Simulation summary

a monoclinic NbO₂(100) slab (space group No. 12) (top layer O, then Nb) was studied in DFT-r2SCAN, where its tensile surface stress averaged over directions equals -0.9 N/m. A self-trapped hole polaron in monoclinic ClHg₂P₃ (space group No. 15) was studied in DFT-r2SCAN (remark: no self-trapped carrier was found), where its trapping energy equals 0.00 eV. Within DFT-HSE06, the (001) surface of Ba2Cu(PO4)2 (space group C2/m) (ending in O over O and Ba, from the bulk band edges) is found to have an electron affinity of 2.75 eV. Within DFT-HSE06, Al migration by the vacancy mechanism in SnO2 (rutile, on Sn's site, paired with a vacancy of Sn, charge -5) (remark: The guest and the vacancy have formal charges of one sign, so they may repel, and be kept together only by the definition; this method missed its lab check) is found to have a migration barrier (in all three dimensions) of 1.90 eV. Within DFT-HSE06, neodymium at the potassium position in rhombohedral B₂K₂O₆Zr (space group No. 166) (remark: further charges may be stable; 4f levels left out) is found to have a transition level above valence band (+2/+1) of 4.32 eV, a transition level below conduction band (+2/+1) of 0.97 eV, a transition level above valence band (+1/0) of 4.59 eV and a transition level below conduction band (+1/0) of 0.71 eV. Within DFT-r2SCAN, a hexagonal InRhSm(0001) slab (space group No. 189) (top layer Sm₃Rh, then Rh₂In₃ and, on the other side, top layer Rh₂In₃, then Sm₃Rh) is found to have a mean surface energy of 1.32 J/m² and a mean tensile surface stress averaged over directions of 0.9 N/m. Within DFT-r2SCAN, a rock salt CrN(311) slab (space group No. 225) (top layer half a plane of N, then Cr) is found to have a filled surface states above valence top of 0.20 eV and a tensile surface stress averaged over directions of 2.0 N/m. Within DFT-r2SCAN, the (010) surface of La3Pd4Ge4 (space group Immm) (ending in La3Pd4Ge4 over La3Pd4Ge4) is found to have an outer atoms move out from slab middle (Pd) of -0.23 Å and an outer atoms move out from slab middle (Ge) of 0.11 Å. a monoclinic Cr₃La₂MoO₁₂Sr₂(001) slab (space group No. 12) (top layer half a plane of Cr, then O) was studied in r²SCAN+U, where its moment within spheres of topmost atoms (Cr) equals 1.99 μB and its moment within spheres of topmost atoms (Mo) equals 0.46 μB. A platinum self-interstitial in orthorhombic Pt₃Rb₂S₄ (space group No. 69) was studied in r²SCAN+rVV10 with HSE06 band edges, where its unpaired electrons (charge +2) equals 0.00, its unpaired electrons (charge +1) equals 1 and its unpaired electrons (charge 0) equals 0.00. Within r²SCAN+rVV10, a neutral O vacancy in Se2O5 (space group P21/c) (site 4e at 0.21 0.15 0.04, O-rich) is found to have a formation energy of 0.17 eV. Within DFT-r2SCAN, a tetragonal RuY₂Zn₄(110) slab (space group No. 129) (top layer half a plane of YZn₂, then Zn) is found to have a surface energy of 1.51 J/m2. O on Cl's site in Cs5Nb2S4Cl9 (space group Immm) (site 8l at 0 0.25 0.13) was studied in r²SCAN+rVV10 with HSE06 band edges, where its emission width at 300 K (electron capture at charge 0) equals 0.44 eV. Within DFT-HSE06, zirconium at the silicon position paired with an oxygen self-interstitial in alpha-quartz O₂Si (space group No. 154) is found to have a transition level above valence band (-1/-2) of 4.26 eV and a transition level below conduction band (-1/-2) of 3.52 eV. Within r²SCAN with HSE06 band edges, CaSi(BO3)2 (space group R-3) (remark: only lower bounds) is found to have a p type limit above valence band of 1.40 eV and a n type limit below conduction band of 1.79 eV. Within DFT-HSE06, an orthorhombic AgSe₂Y(011) slab (space group No. 19) (top layer Ag, then Se, from the bulk band edges) is found to have an electron affinity of 3.71 eV. Within r²SCAN with HSE06 band edges, arsenic at the phosphorus position in orthorhombic BaP₁₀ (space group No. 36) (Wyck. 4a, frac. coords. 0 0.19 0.58, most defect-favoring growth limit) is found to have a formation energy with Fermi level in mid gap of -0.08 eV. Nitrogen at the oxygen position in monoclinic O₃SeSr (space group No. 14) (Wyckoff site 4e at 0.35, -0.06, 0.77, growth conditions giving the lowest defect formation energy) was studied in r²SCAN+rVV10 with HSE06 band edges (remark: further charges may be stable), where its formation energy with Fermi level in mid gap equals 2.91 eV. Cobalt at the antimony position in monoclinic BaSb₂Se₄ (space group No. 14) (Wyckoff site 4e at 0.4, 0.03, 0.59, growth conditions giving the lowest defect formation energy) was studied in r²SCAN+rVV10 with HSE06 band edges, where its formation energy with Fermi level at valence band top (charge +2) equals 1.17 eV, its formation energy with Fermi level at valence band top (charge +1) equals 0.69 eV, its formation energy with Fermi level at valence band top (charge 0) equals 0.80 eV, its formation energy with Fermi level at valence band top (charge -1) equals 1.13 eV and its formation energy with Fermi level at valence band top (charge -2) equals 2.59 eV. Within r²SCAN with HSE06 band edges, an indium self-interstitial in rhombohedral F₃In (space group No. 167) (remark: further charges may be stable) is found to have a zero phonon line (hole capture at charge +2) of 4.15 eV, a relaxation energy (hole capture at charge +2) of 1.46 eV, a mean phonon energy (hole capture at charge +2) of 46 meV, a lower bound on the Huang Rhys factor (hole capture at charge +2) of 32.1, a classical barrier to nonradiative capture (hole capture at charge +2) of 1.23 eV and an emission peak if radiative (hole capture at charge +2) of 2.69 eV. a blödite-type Na₂Ni(SO₄)₂·4H₂O(001) slab (top layer O, then H, from the bulk band edges) was studied in DFT-HSE06, where its ionization energy equals 8.03 eV. Within r²SCAN with HSE06 band edges, a vacancy on the lutetium sublattice in fergusonite LuNbO₄ (in the growth regime where the defect forms most readily) (remark: further charges may be stable) is found to have a formation energy with Fermi level in mid gap of 2.21 eV. Within DFT-r2SCAN, a cubic Mg₆O₈Si(100) slab (space group No. 225) (top layer Mg₂SiO₄, then O, from the bulk band edges) is found to have an electron affinity of 0.39 eV. a rhombohedral Ba₃In₄O₉(011̄2) slab (space group No. 155) (top layer BaO, then O, from the bulk band edges) was studied in DFT-HSE06, where its electron affinity equals 1.86 eV.